Calculated properties

DFT-r2SCAN predicts that Fe3Ni2Rh2 in C2/m has a states at the Fermi level of 0.72 per eV per atom. DFT-r2SCAN predicts that Zn13Ga3 in Amm2 has a unscreened plasma energy of free electrons of 6.57 eV, a least unscreened plasma energy over polarisations of 6.40 eV, a lowest plasmon of 12.21 eV, a sunlight absorbed by an opaque piece of 32 %, a daylight through a 10 nm film of 18 % and a width of hyperbolic range of 0.00 eV. DFT-r2SCAN gives Sc₆AgAl₅ in No. 65 a width of hyperbolic range of 0.00 eV and a mean interband ε2 from 800 to 2500 nm of 22. r²SCAN+rVV10 gives AgC₄O₂Br₂ in No. 14 a mean Bader charge (Ag) of 0.66 e, a mean Bader charge (C) of 0.45 e, a mean Bader charge (O) of -1.22 e and a mean Bader charge (Br) of -0.01 e.